First-principles data

crystal & space group & system & functional & remark & result \\
\hline
zinc-blende Si$_{0.5}$Ge$_{0.5}$ & F$\bar{4}$3m & phosphorus–hydrogen complex (P$_{Ge}$–H$_{i}$), an ordered alloy, charge 0, atom: Si with 1 P at 2.31 Å and 3 Ge at 2.40 to 2.42 Å, 2.3 Å from the defect & r²SCAN ΔSCF & such values missed their lab check; one k-point can split like atoms by about 0.3 eV; the frozen core may make Si's shifts 10 to 20% too large & binding-energy shift of the Si 2p photoemission peak from its position in the defect-free material 0.39 eV; initial-state Si 2p binding-energy shift with respect to the pristine crystal 0.37 eV; final-state contribution to the Si 2p core-level shift relative to the perfect crystal 0.02 eV \\
gas-phase dissociation BH2(NMe3) → BH2 + NMe3 & - & - & CCSD(T)//ωB97X-D3(BJ) & not checked against measurements & BDE at 0 K 1.72 eV \\